Calculated properties

crystal  case  theory  distance between the central Si and the leaving Sb [Å]  imaginary-mode frequency νi (magnitude) [1/cm]
the third transition state in the aqueous cleavage of the Si-Sb bond of Si(OH)3-SbH2 (a cluster model of antimony-doped silicon) by OH⁻  3 further explicit waters, etchant at 1 mol/L, associative path; at this point: H transfer  B3LYP-D4/C-PCM  4.197  1185